Calculations on Si substituting for Co at the coincidence interface of B20 CoSi(001) with Ta-terminated WC-type TaN(0001) (substituting for Co 1.0 Å from the interface plane, one antisite atom per 1.54 nm², matched at 8:21 surface cells, rotated by 0°, TaN strained by -0.5% and -1.5%) with DFT (r2SCAN) (remark: not checked against measurements; an idealized interface, with no sites tried inside the TaN; r2SCAN probably overstates its magnetism; the host has moments that may be an artifact; the interface was relaxed in a higher electronic state) yield an energy change on moving the solute from a substitutional site in bulk CoSi to the segregation site of -1.50 eV.

Calculations on Si in place of Co at the CoSi(001) (B20)/Ta(110) (bcc) coincidence interface (substituting on the most open Co site, one antisite atom per 1.15 nm², matched at 6:15 surface cells, rotated by 1°, Ta strained by 2.7% and -3.2%) with DFT (r2SCAN) (remark: not checked against measurements; an idealized interface, with no sites tried inside the Ta; r2SCAN probably overstates its magnetism; the host has moments that may be an artifact; the interface was relaxed in a higher electronic state) yield an energy change on moving the solute from a substitutional site in bulk CoSi to the segregation site of -1.45 eV.